DFT results

the ScYN2 (001) surface (P4/mmm) (ScN termination above YN, from the bulk band edges) was studied in r²SCAN, where its electron affinity (EA) equals 3.91 eV.
Within HSE06, the HgAg2SiSe2S2 (100) surface (C2) (a half-occupied layer of Ag termination above Se, from the bulk band edges) is found to have a valence band maximum below the vacuum level of 5.48 eV.
Within HSE06, the ordered Mg0.25Cd0.75Te (100) surface (P-43m) (a half-occupied layer of Cd termination above 2 Te, from the bulk band edges) is found to have an electron affinity (EA) of 3.75 eV.
Within HSE06, the LaSi3N5 (010) surface (P212121) (La termination above N, Si and N, from the bulk band edges) is found to have an electron affinity (EA) of -0.51 eV.
A chemically disordered alloy of Lu2RuTiO7 (Fd-3m) was studied in r²SCAN, where its mean nearest-neighbor Ru–O bond distance equals 1.99 angstrom and its mean nearest-neighbor Ti–O bond distance equals 1.96 angstrom.
the Y13Gd3O24 (110) surface (C2) (YO3 termination above 2 Y and, on the other side, O termination above GdO) was studied in r²SCAN, where its γ_avg equals 1.32 J/m², its E − E_VBM of occupied surface states equals 0.27 eV, its unoccupied surface-state depth (E_c − E_ss) equals 0.68 eV and its average tensile surface stress (τ_11 + τ_22)/2 equals 0.3 N/m.
Within r²SCAN, the ordered CuAlSe1.5S0.5 (20-1) surface (C2) (Cu termination above S, from the bulk band edges) is found to have a valence band maximum below the vacuum level of 5.27 eV.
Within r²SCAN, a neutral vacancy on the Sn sublattice in SnSr2O4 (P42/ncm) (Sn-rich regime) is found to have a formation energy of the unrelaxed defect of 12.19 eV and a change in net magnetic moment of 2 μ_B.